{"compound": "GeCSi14", "space_group": "Pm", "method": "PW91", "remark": "doubtful: it includes the strain energy of another functional's geometry", "mixing enthalpy with respect to Pm CSi7 and Pm GeSi7 [meV/atom]": 20.40}